{"compound": "Ru(0001) at a terrace loading of 4.0 Cl/nm²", "system": "etch step *RuO2Cl + *Cl → RuO2Cl2(g) (the Ru is an adatom, and takes Cl from the terrace), 1.01 nm² surface cell", "method": "r²SCAN+rVV10", "remark": "not checked against measurements", "ΔE to the separated products [eV]": 6.11, "ΔE_r for forming the adsorbed products, before they desorb [eV]": 0.26, "desorption energy (E_des) of the gas-phase product [eV]": 5.85}
{"compound": "SiHCl₂* → SiCl₂* + H* on the Si-terminated C54-TiSi₂(111) surface", "method": "RPBE//rev-vdW-DF2", "remark": "not checked against measurements", "reaction energy relative to isolated adsorbed species, without coadsorbate interactions [eV]": -0.09}
{"compound": "reaction Ir(acac)(CO)* → Ir(CO)* + acac* on Al/Ir-terminated IrAl(110)", "system": "acac: acetylacetonate", "method": "RPBE//rev-vdW-DF2", "remark": "this method puts whole depositions too far uphill", "reaction energy relative to isolated adsorbed species, without coadsorbate interactions [eV]": -0.08}
{"compound": "a-SiO₂ with an OH site density of 4.1 sites/nm²", "system": "reaction O-[C8H11O2Si]* + Ru(EtCp)2 → O-Ru(EtCp)* + [C8H11O2Si]EtCp (Ru(EtCp)2 = bis(ethylcyclopentadienyl)ruthenium) at a full inhibitor layer of trimethoxy(phenyl)silane (bound by SiPh(OMe)3 + H* → SiC8H11O2* + CH4O; 2.1 per nm²), less one molecule per cell,, 1.45 nm² supercell", "method": "ωB97M-V//r²SCAN+rVV10", "remark": "not checked against measurements; one patch of a glass that a learned potential made; the reference layer relaxed to a lower form; the slab has a lower form", "reaction energy from the separated reactants to the adsorbed products [eV]": 3.23, "E(separated products) − E(separated reactants) [eV]": 3.90}